DFT results

r2SCAN meta-GGA gives tetragonal BaRhIrAl<sub>2</sub> in I-4m2, No. 119 (using the BaRhIrSn<sub>2</sub> cell parameters) a phonon-limited basal-plane resistivity at 300 K of 32.78 micro-ohm cm, a phonon-limited resistivity along the c axis at 300 K of 86.85 micro-ohm cm, an electron-phonon mass enhancement parameter λ of 0.215 and a mean free path of electrons at 300 K of 14.72 nm.